Calculated properties

Q: What does GGA-PBEsol give for the (10-10) surface of 6H-ZnS (P63mc) (7.5 Å film)?
A: The calculated smallest direct gap is 1.069 eV.
When bulk ZnS (6H, P63mc) is measured, the band gap is 3.84 eV.

Task: estimate the HSE03 result for ordered Hg0.5Zn0.5Se0.5Te0.5(11-20) (P3m1) (12.9 Å film).
Answer: calculated smallest direct gap 1.260 eV